Computed values

| Formula | Symmetry | Case | Functional | Remark | Result |
|---|---|---|---|---|---|
| gaseous Si(tBu)Cl3 | - | name: (tert-butyl)trichlorosilane | PBE0-D3(BJ)//ωB97X-D3(BJ) | this method's mean absolute error is over its lab check's limit | adiabatic electron affinity (AEA) 0.30 eV |
| dissociation of SiClN(C(CH3)(NCH3))(CH3)* into SiN(C(CH3)(NCH3))(CH3)* and Cl* on Ni/Si-terminated NiSi(111) | - | - | RPBE//rev-vdW-DF2 | the surface itself rearranges; the top lies below the separated reactants or products | barrier height from the adsorbed reactant to the transition state -0.14 eV |
| interstitial H at the coincidence interface of Si-terminated CoSi2(111) with N-terminated wurtzite AlN(000-1) | - | most stable site, one solute atom per 1.10 nm², matched at 9:13 surface cells, rotated by 13.9°, AlN strained by 0.7% and 0.7% | r2SCAN | an idealized interface, with no sites tried inside the AlN | closest H-N separation at the solute atom 1.03 Å; Bader charge of the H solute 0.37 e; site volume of the H solute from Voronoi tessellation 11.8 Å³ |
| β-ZrF4 (100) facet | - | reaction Zr* + F* + HCOOH(g) → Zr(HCOO)* + HF(g) at a top Zr atom (originally bonded to 6 F), 1.54 nm² cell | r²SCAN+rVV10 | not checked against measurements | ΔE of ligand uptake -0.51 eV |
| F-terminated Si(100)-(2×1), one F per dimer atom | - | etch step F2(g) → F (on a further Si) + F (on the site's own Si and its neighbour Si), with the surface's Si-Si parted (the first reaction of F2 near the Si-O back bond of (*O)(*Si)(*SiF)SiF; O inserted in one of its back bonds), 1.18 nm² cell | rev-vdW-DF2//r²SCAN+rVV10 | not checked against measurements | initial-state adsorption energy E_ads (negative values indicate binding) -0.10 eV; E(product) − E(separated reactants) -6.50 eV |
| gas-phase dipolar dissociation e⁻ + Ru(O2CH) → Ru⁺ + O2CH⁻ + e⁻ | - | - | ωB97M-V//ωB97X-D3(BJ) | not checked against measurements; an atom's spin-orbit lowering may be too small | thermochemical onset at 0 K 7.41 eV |
| Ta(CH3)3Cl2 adsorbed on Si-terminated TaSi2(10-12) | - | - | rev-vdW-DF2 | this method missed its lab check on binding energies | free energy of adsorption with harmonic vibrational contributions at 200 °C and 10 Pa 0.52 eV; free energy of adsorption with harmonic vibrational contributions at 300 °C and 10 Pa 0.87 eV; free energy of adsorption with harmonic vibrational contributions at 400 °C and 10 Pa 1.22 eV |
| the reaction cyclo[C(CH3)(SiH2)CHCHCHCH]* → cyclo[C(CH3)(SiH)CHCHCHCH]* + H* on Si-terminated PtSi(011) (axes b < a < c) | - | - | r²SCAN+rVV10//rev-vdW-DF2 | the same calculation in rev-vdW-DF2 missed its lab check; the saddle has no imaginary mode on a rigid slab | barrier height from the adsorbed reactant to the transition state 0.68 eV |
| the gas-phase ion-pair formation e⁻ + SbH2(NHMe) → SbH2⁻ + NHMe⁺ (rearranged) + e⁻ | - | - | CCSD(T)//ωB97X-D3(BJ) | not checked against measurements | thermochemical onset at 0 K 6.95 eV |
| the reaction Ru(C2H5)(CO)* → Ru(CO)* + C2H5* on Ru(0001) | - | - | rev-vdW-DF2 | - | d_TS(Ru-C), breaking bond 2.78 Å; imaginary frequency of the transition state (magnitude, rigid slab) 71 cm-1; net Bader charge of the adsorbate at the transition state -0.33 e; ΔZPE‡ (forward) -0.05 eV |
| CoAl | Pm-3m | in tension along [111], other stresses relaxed | r2SCAN | run without spin, though a magnetic state lies lower at the highest stress | deformation energy ΔE at 30% strain in tension 508.9 meV atom⁻¹; deformation energy ΔE at 32.5% strain in tension 560.1 meV atom⁻¹ |
| chlorinated (0001) face of α-phase Al2O3 with surface densities of 5.1 nm⁻² for terminal Cl and 5.1 nm⁻² for μ-OH | - | etch step *AlCl + HCl(g) → *AlCl-Cl + H (on 1 Cl) (HCl splitting its H-Cl bond), 1.37 nm² cell | HSE06-D3(BJ)//r²SCAN+rVV10 | not checked against measurements; other bonds change too; the product isn't quite the equation's | reverse barrier height 0.61 eV |
| regular Si-N bond near the interface of Si3N4 on the polar faces of GaN | - | 1.1 Å into the amorphous Si3N4 from interface 2, the N face, (000-1), of GaN against Si3N4, total charge 0, reaction: Si-N + H2O → Si-OH + H-N | r²SCAN+rVV10 | one path at one site in one model; the bonds that change differ from those named; an end point may not be fully relaxed; may include a change elsewhere in the stack; more than one step, with one saddle converged; the path dips below its end; not checked against measurements | reverse reaction barrier 1.71 eV |
| dissociative electron capture by gaseous GeCl2(PH3) to form the GeCl2⁻ anion and neutral PH3 | - | - | ωB97M-V//ωB97X-D3(BJ) | not checked against measurements | thermochemical onset at 0 K -1.08 eV |
| substitutional Ti_Al in the TiN(001)-electrode/a-Al2O3/TiN(001)-electrode stack | - | 2.0 Å from the electrode's outer plane at interface 1, at a site bonded to 4 O, 8.6×10¹³ per cm² | PBEsol | one site in one model; the defect moves or rebonds away from this site; includes a wider rearrangement of the stack; another form of the defect shifts it differently; only its sign was checked against measurements | ΔSBH for electrons (positive = increase in effective work function) 0.53 eV |
| the reaction cyclo[CCHCHCHCH]* → CHCHCHCHC* on Mo(321) | - | - | optB88-vdW//rev-vdW-DF2 | not checked against measurements | reaction energy with each species adsorbed separately -0.32 eV |
| the gas-phase dissociation SnMe3Ph⁺ → SnMe3 + Ph⁺ | - | - | ωB97M-V//ωB97X-D3(BJ) | not checked against measurements | ΔE of dissociation at 0 K 3.10 eV |
| amorphous Si3N4 with surface densities of 4.3 NH2 and 4.3 NH per nm² | - | reaction NH2* + phenol → OPh* + NH3, 1.16 nm² cell, gas at 10 Pa | transition-state theory on optB88-vdW//r²SCAN+rVV10 | r2SCAN+rVV10 missed its lab check on sticking probabilities; its edge-sharing tetrahedra may be unusually reactive; one patch of a glass that a learned potential made; the slab has a lower form; with estimated vibrations | log10(net TOF / s⁻¹) at 150 °C, without competing reactions -2.2; log10(net TOF / s⁻¹) at 250 °C, without competing reactions -1.9; log10(net TOF / s⁻¹) at 350 °C, without competing reactions -1.8; log10(net TOF / s⁻¹) at 450 °C, without competing reactions -1.7 |
| bond cleavage in adsorbed SiH3N(C(CH3)(NCH(CH3)2))(CH(CH3)2) yielding the adsorbates iPr-amd and SiH3 on silicon-terminated CoSi2(111) | - | iPr-amd: N,N'-diisopropylacetamidinate | RPBE//rev-vdW-DF2 | the reactant is unbound in this method, so this means little | barrier height from the adsorbed reactant to the transition state 0.63 eV |
| N on O's site in amorphous In-Ga-Zn oxide (In:Ga:Zn = 1:2:1) | - | at an O site originally bonded to Ga at 1.84 Å, Ga at 1.87 Å, Zn at 2.33 Å | r2SCAN | a learned potential made the glass; not checked against measurements, and a related check on crystals missed; one site in one model | energy of the oxygen vacancy filling reaction with half a molecule of N2 (defect charge 0 unfilled and -1 filled, Fermi level at the conduction band minimum, negative if favoured) 0.37 eV; energy of the oxygen vacancy filling reaction with half a molecule of N2 (defect charge +2 unfilled and -1 filled, Fermi level at the conduction band minimum, negative if favoured) 0.65 eV |
| bare Ru(0001) versus amorphous SiO2 with 4.1 OH per nm² | - | initial uptake of HfI4 after the inhibitor butanal (100 Pa; a layer with a one-molecule gap in each cell wherever it stays), precursor at 10 Pa | transition-state theory on r²SCAN+rVV10 (no better than guessing on published processes) | this method missed its lab check on sticking probabilities; first steps on ideal surfaces, not a film's selectivity; one patch of a glass that a learned potential made; the reference surface relaxed to a lower form; the slab has a lower form; this approach missed its lab check on selectivity; uptake on Ru(0001) may be too high | log10 of the uptake rate ratio of Ru(0001) to SiO2 at 150 °C 0.0; log10 of the uptake rate ratio of Ru(0001) to SiO2 at 250 °C 0.0; log10 of the uptake rate ratio of Ru(0001) to SiO2 at 350 °C 0.0 |
| Si36F8O68 model of FSG (SiOF) containing 7 atom % F | - | one triplet O2 molecule, at one cell's bottleneck, in a ring of 7 Si and 7 O atoms, centred 2.06 Å from the nearest atom of the undisturbed glass, closest contact O to O 2.57 Å | rev-vdW-DF2 on r²SCAN+rVV10 geometries | not checked against measurements; the glass is a bond-switching model; the search can miss sites where the gas takes an electron or reacts | permeation activation energy E_P (maximum along the most favorable pathway through the glass, measured from the free gas) 0.49 eV; diffusion energy barrier ΔE_diff (top of the easiest pathway through the glass, with the lowest-energy site as zero) 0.76 eV |
| cubic diamond (carbon) | - | O substitutional (OC), charge +1, 1 unpaired electron, no free-carrier scattering, 1e20 defects/cm³ | r²SCAN + T-matrix and Boltzmann transport | this method missed its lab check on dopants that give free carriers; leaves out scattering by the defect's spin or reorientation | relative reduction in κ_ph (300 K) 63 %; thermal resistivity increment ΔW (300 K) 0.74 m K/kW |
| Al2O3 on (0001)-oriented Al0.25Ga0.75N | - | Al atom (bonded to 3 N at 1.88 to 1.91 Å; 1.9 Å from the defect's centre; 6.0 Å into the Al0.25Ga0.75N from the interface at the Ga face (0001) of Al0.25Ga0.75N) at an N vacancy (charge 0; spin moment 1 μB; 6.1 Å into the Al0.25Ga0.75N from the interface at the N face (000-1) of Al0.25Ga0.75N) in a stack | HSE06 ΔSCF | atoms' shifts narrowly missed their lab check; one small model of the interface; the glass has partly ordered; the mean of any spin-split line; includes a move of the unpaired electrons, which photoemission may not show; the frozen core made Al's shifts 12% off in test molecules | E_B(Al 2p) − ⟨E_B⟩(Al 2p inside defect-free Al0.25Ga0.75N) 0.15 eV |
| silicon oxycarbide (amorphous, 9 at% C, 0 at% H, model formula Si42C10O64) | - | reaction Si-O + H2O → Si-OH + H-O of one molecule with one Si-O bond, at one 1.67 Å bond picked for a low transition state, with the attacked Si bonded to 4 O, and the leaving O to 2 Si at an angle of 133° to the bond | PBE0-D3(BJ) on r²SCAN+rVV10 geometries | the same calculation in r2SCAN+rVV10 missed its lab check on reaction energies; the glass is a bond-switching model | reaction energy relative to the gas-phase molecule and the pristine glass (negative = exothermic) -1.70 eV |
| diffusion of the Ti vacancy along the coincidence interface of C54 TiSi2(001) with Si-terminated 3C-SiC(111) | - | matched at 3:7 surface cells, rotated by 10.7°, SiC strained by 1.6% and 1%, with a the shortest axis and c the longest | r2SCAN | this method missed its lab check; an idealized interface; may depend on the cell's width | [110] migration barrier 3.57 eV; migration barrier in the plane, perpendicular to [110] 3.57 eV; lowest-direction migration energy relative to bulk -0.27 eV; migration barrier in the easiest direction minus the bulk's, plus the segregation energy -2.51 eV |
| SiH3(NMe2) adsorbed on hydroxylated monoclinic ZrO2(-111), with 4.5 bridging OH per nm² | - | coverage 0.75 per nm², intact | HSE06-D3//r²SCAN+rVV10 | not checked against measurements; a bond of the surface opens | E_ads (negative for stable adsorption) -2.22 eV |
| isolated neutral Os–Os diatomic system | - | lowest electronic state found, spin-unrestricted | scalar-relativistic r²SCAN | - | net unpaired electron count at an internuclear distance of 1 Å 4; net unpaired electron count at an internuclear distance of 1.1 Å 4; net unpaired electron count at an internuclear distance of 1.2 Å 4; net unpaired electron count at an internuclear distance of 1.3 Å 2; net unpaired electron count at an internuclear distance of 1.4 Å 2; net unpaired electron count at an internuclear distance of 1.5 Å 2 |
| am-InGaZnO4 | - | Zn atom (bonded to 5 O; 3.85 Å from the defect) at an O vacancy (charge 0; the missing O was bonded to 3 In and 1 Ga; nearest metals Ga at 1.4 Å, In at 1.9 Å, In at 2.2 Å, In at 2.6 Å and Ga at 3.4 Å) | LAK on r²SCAN geometries | such values missed their lab check; a learned potential made the glass | zinc-67 quadrupolar coupling C_Q -7.0 MHz |
| Al–I scission step Al(C5H7O2)I* → Al(C5H7O2)* + I* (C5H7O2 = acetylacetonate) on Al/Ir-terminated IrAl(110) | - | acac: acetylacetonate | harmonic transition-state theory on optB88-vdW//rev-vdW-DF2 | the same calculation in rev-vdW-DF2 missed its lab check on barriers; DFT didn't follow the whole path | log10(k_f/s⁻¹) at 200 °C 12.3; log10(k_f/s⁻¹) at 300 °C 12.6; log10(k_f/s⁻¹) at 400 °C 12.9; log10(k_rev/s⁻¹) at 300 °C, per site at unit coverages 8.6 |
| zinc-blende AlAs | F-43m | H migration by the interstitial mechanism, path: the lowest for long-range travel, charge +1 | HSE06 | not checked against measurements | E_m 0.56 eV; migration volume (positive if pressure raises the barrier) -7.1 Å³; dE_m/dε for in-plane biaxial strain, (001) plane (ε > 0 in tension, min. over orientations) 19 meV/%; maximum ∂E_m/∂ε_biax over orientations, (001) plane, tensile strain positive 66 meV/%; smallest signed change in migration barrier per unit tensile strain over all orientations, uniaxial stress along [110] 6 meV/%; maximum strain derivative of the migration barrier over orientations, uniaxial stress along [110] (tensile strain positive) 59 meV/% |
| SiCl2 adsorbed on bare RuAl(110) | - | coverage 1.00 per nm², intact | r²SCAN+rVV10 | this method missed its lab check; at best metastable, as a reacted form is lower in r2SCAN+rVV10 | E_ads (negative for stable adsorption) -3.69 eV |